Si vacancy with added 3 H near the interface of pseudomorphic Si0.75Ge0.25 on Si(001), d_int = 3.4 Å (in Si, from interface #1) | HSE (remark: one site in one model; a nearby site is lower; a lower state of another sort isn't counted; not checked against measurements) | EB (positive = exothermic binding) from 3 atomic H, same charge 0 on both sides of the reaction: 9.11 eV | energy to remove 3 H atoms to the free-atom limit, Fermi level at the top of the Si0.75Ge0.25 valence band: 9.11 eV | binding energy relative to 3 free H atoms (positive if bound), Fermi level at mid-gap of Si0.75Ge0.25: 9.11 eV
Si vacancy containing 3 H atoms close to the interface between Si4O5N2 and the underlying Si(001), d_int = 1.0 Å (in Si, from interface #1) | HISS (remark: one site in one model; its rebonding leaves an atom further out short of a bond; not checked against measurements) | EB (positive = exothermic binding) from 3 atomic H, same charge +2 on both sides of the reaction: 8.39 eV
a Si vacancy with added 3 H near the interface of Si3N4 on Si(001), 3.8 Å into the Si from interface 1 | r²SCAN (remark: one site in one model; the defect moves or rebonds away from this site; includes a wider rearrangement of the stack; its rebonding leaves an atom further out short of a bond; not checked against measurements) | EB (positive = exothermic binding) from 3 atomic H, same charge -1 on both sides of the reaction: 8.68 eV | energy released on binding 3 free H atoms, EF at mid-gap of Si: 8.95 eV